Computed values

* HfGe2Si3N8 in R-3m: revTPSS calculated largest energy gap near the Fermi level 1.098 eV, calculated E<sub>gap</sub> (HOMO-LUMO) 1.098 eV
* hexagonal SnTi<sub>4</sub>C<sub>2</sub>Se (11-20) in P-6m2, hexagonal, 8.0 Å thick film: HSE06 E<sub>vac</sub> − E<sub>F</sub> 3.86 eV
* MgAg2GeS4 in I-4, (100) surface, 14.1 Å film: PBEsol valence band maximum below the vacuum level 6.12 eV
* alpha-As2Te3 in C2/m, W substituting for As (6-fold site), 1 in 12: HSE06 (remark: doubtful: it includes the strain energy of another functional's geometry) ΔE<sub>sub</sub> 0.71 eV
* Mo<sub>2</sub>Nb<sub>2</sub>Zr, thin (001)-oriented layer, thickness: approx. 9 Å, indexing: ordered cell, substitution: Cr for outermost Mo: HSE06 average DOS within approximately ±0.2 eV of the Fermi level 0.588 states/eV per atom, spin polarisation near the Fermi level -13.63 %, largest single-site spin moment (m<sub>max</sub>) 3.672 μ_B
* orthorhombic VTaGe in Imma, orthorhombic: r2SCAN+SOC average DOS within approximately ±0.4 eV of the Fermi level 0.668 states/eV per atom
* trigonal Ni<sub>2</sub>PtCo<sub>3</sub> (11-20) in P3m1, trigonal, 5.1 Å thick film: HSEsol largest single-site spin moment (m<sub>max</sub>) 2.333 μ_B
* monoclinic Mo<sub>7</sub>V<sub>5</sub> in C2/m, monoclinic: PET-OMAD-S (machine-learned potential) Hill-averaged shear modulus G<sub>H</sub> 69.18 GPa, Young's modulus E in the Hill approximation 188.1 GPa, Poisson's ratio (Voigt–Reuss–Hill average) 0.359, longitudinal wave velocity of the polycrystalline aggregate 5.930 km/s, transverse elastic wave velocity in the polycrystal 2.777 km/s, Debye temperature from elastic wave velocities 383.6 K